Simulation summary

formula & space group & functional & formation energy [eV/atom] \\
\hline
Cu2MnSnTe2S2 & C2 & r2SCAN meta-GGA & -0.4 \\
Cs4Bi2S5 & Cm & r2SCAN+rVV10 & -1.0 \\
kappa-Hf9Mo4Co & - & r2SCAN meta-GGA & -0.1 \\
Ca4SiSb & P4/mmm & r2SCAN meta-GGA & -0.8 \\
C16H15Cl2NO2S & P-1 & r2SCAN+rVV10 & -0.1 \\
CsC4O3SF9 & P21 & r2SCAN+rVV10 & -1.7 \\
Ba8H2As4O & I4/mmm & r2SCAN+rVV10 & -1.4 \\
U2Mn12P7 & P-6 & r2SCAN meta-GGA & -0.7 \\
MgVB4 & P6/mmm & r2SCAN meta-GGA & -0.5 \\
Hf2ZrMn9 & R-3m & r2SCAN meta-GGA & -0.1 \\
LaPtAlSi2 & I4mm & r2SCAN meta-GGA & -0.9 \\
Y2NI3 & C2/m & r2SCAN+rVV10 & -1.7 \\
HgTaI6 & C2/m & r2SCAN+rVV10 & -0.4 \\
Ta6VRu5 & Cmmm & r2SCAN meta-GGA & -0.4 \\
KCoCrF6 & P-1 & r2SCAN+U & -2.8 \\
Sr8GaGe2 & C2/m & r2SCAN meta-GGA & -0.4 \\
Tl2Ti2O5 & C2/m & r2SCAN meta-GGA & -2.5 \\
Ag6InSb & P4/mmm & r2SCAN meta-GGA & 0.0 \\
La2RuIr3 & P63/mmc & r2SCAN meta-GGA & -0.6 \\
RbAsH2 & Pmmn & r2SCAN meta-GGA & -0.3 \\
Y4Nb2Zn3C3 & C2/c & r2SCAN meta-GGA & -0.5 \\
Tm6Cu16Al7 & Fm-3m & r2SCAN meta-GGA & -0.4 \\
BaPdZnSi2 & I-4m2 & r2SCAN meta-GGA & -0.5 \\
MnNpF6 & Fm-3m & r2SCAN+U & -3.6 \\